Calculated properties

crystal	symmetry	functional	remark	result
LaCuO2 (01-12) [R-3m] covered by ThSe (100) [Fm-3m]	-	r2SCAN+rVV10 with HSE06 band edges	this method failed a lab check: a barrier's change between two metals on one substrate	Schottky barrier height for electrons 0.462 eV; Schottky barrier height for holes 3.36 eV
Na (100) [Im-3m]/Pt2Si (112) [I4/mmm] stack, lattice match 4	-	r2SCAN+rVV10	-	W_sep 1.98 J/m2; shortest nearest-neighbor distance across the interface 2.93 Å; contact potential difference -2.65 eV
Ta2ScC3	No. 164	r2SCAN	-	D_calc 10.67 g/cm³; energy relative to the most stable decomposition products 21 meV per atom; E_coh per atom 7.91 eV per atom; density of states at the Fermi level 0.24 per eV per atom
C2/m Al2O3(100) on P21/m HfSe3(001)	-	r2SCAN+rVV10 with HSE06 band edges	-	valence band offset (Al2O3 relative to HfSe3) -2.17 eV; conduction band offset (Al2O3 relative to HfSe3) 3.65 eV
Pmn21 AgCd2GaS4(110) on P63mc ZnO(10-10)	-	r2SCAN+rVV10 with HSE06 band edges	-	valence band offset (AgCd2GaS4 relative to ZnO) 0.868 eV; conduction band offset (AgCd2GaS4 relative to ZnO) 0.572 eV
AgMg (110) in contact with anti-CdI2-structured Ta2C (01−11)	-	r2SCAN+rVV10	-	W_sep 2.33 J/m2; adhesion work (no more than twice the surface energy of the metal) 2.18 J/m2; contact angle 0 deg; interface spacing 2.26 Å
Mg3Sb2 (10-11) [P-3m1]/KCl (100) [Fm-3m] stack	-	r2SCAN+rVV10	-	W_sep 0.419 J/m2; shortest nearest-neighbor distance across the interface 2.46 Å; interfacial dipole energy 1.26 eV
TiS3 (001) [P2_1/m]/InI (010) [Cmcm] stack	-	r2SCAN+rVV10	-	W_sep 0.341 J/m2; shortest nearest-neighbor distance across the interface 3.44 Å; interfacial dipole energy 0.262 eV
P-43m Cu3VSe4(110) on I-42d CuInSe2(110)	-	r2SCAN+rVV10 with HSE06 band edges	-	valence band offset (Cu3VSe4 relative to CuInSe2) 0.266 eV; conduction band offset (Cu3VSe4 relative to CuInSe2) 1.22 eV
Mo2C (010) [Pbcn]/Pd7Se4 (010) [P2_12_12] stack	-	r2SCAN+rVV10	-	W_sep 3.59 J/m2; shortest nearest-neighbor distance across the interface 2.08 Å; contact potential difference -0.631 eV
P21 HfZrO4(001) [ferroelectric hafnia (100)] on Pnma Ca2Sn(001), fit 2	-	r2SCAN+rVV10 with HSE06 band edges	-	valence band offset (HfZrO4 relative to Ca2Sn) -5.28 eV; conduction band offset (HfZrO4 relative to Ca2Sn) 0.0639 eV
PbS (111) [Fm-3m] covered by PdGe (101) [Pnma]	-	r2SCAN+rVV10 with HSE06 band edges	this method failed a lab check: a barrier's change between two metals on one substrate	Schottky barrier height for holes 0.119 eV
LaSe (100) [Fm-3m]/BaS (100) [Fm-3m] stack	-	r2SCAN+rVV10	this method failed a lab check: work of separation	W_sep 0.450 J/m2
SiS2 (010) [Ibam] covered by NdS (100) [Fm-3m]	-	r2SCAN+rVV10 with HSE06 band edges	this method failed a lab check: a barrier's change between two metals on one substrate; 4f levels left out	Schottky barrier height for electrons 0.360 eV; Schottky barrier height for holes 3.52 eV
NbSi2 on InAlAs2(001)	-	r2SCAN	-	interface energy E_int 1.44 J/m2
Cmce BaB2Se6(001) on P42/mnm CoF2(100)	-	r2SCAN+rVV10 with HSE06 band edges	-	valence band offset (BaB2Se6 relative to CoF2) 1.69 eV; conduction band offset (BaB2Se6 relative to CoF2) -0.691 eV